First-principles data

ZrNiSi (P-62m) | SG4 | density of states within about 0.2 eV of the Fermi level: 0.538 states/eV per atom